Simulation summary

compound  symmetry  method  calculated VBM–CBM gap [eV]
rhombohedral Rb₃As₇  R3̄  HSE06  2.14